Calculated properties

compound  case  method  remark  ε(+3/+2) − E_VBM of bixbyite In2O3 [eV]
near-interface O vacancy with 2 incorporated H atoms in an amorphous Al2O3/bixbyite In2O3(001) stack  at a depth of 2.4 Å from interface 1 in bixbyite In2O3  TASK  one site in one model; a metastable level in HSE06; the passivant doesn't stay bonded at the defect; its depth differs with its charge; the same calculation in HSE06 missed its lab check  0.39